DFT results

formula & space group & system & theory & remark & initial-state Sr 3d core-level binding energy shift relative to the pristine crystal for an atom 2.8 Å from the defect center [eV] & initial-state Ti 2p core-level binding energy shift relative to the pristine crystal for an atom 4.4 Å from the defect center [eV] & initial-state chemical shift of the Sr 3d binding energy with respect to the defect-free host, averaged over 2 atoms located 4.8 Å from the center of the defect [eV] & initial-state Sr 3d core-level binding energy shift relative to the pristine crystal for an atom 4.9 Å from the defect center [eV] \\
\hline
tetragonal SrTiO3 & I4/mcm & Sc on Ti's site next to Sc on Ti's site, charge 0 & r2SCAN & such values missed their lab check, which had only other elements & -0.15 & -0.35 & 0.03 & -0.31 \\